First-principles data

- gas-phase dissociative ionization e⁻ + AlH(vinyl) → AlH + C2H3⁺ + 2 e⁻: ωB97M-V//ωB97X-D3(BJ) (remark: not checked against measurements) thermochemical reaction threshold ΔE(0 K) 10.65 eV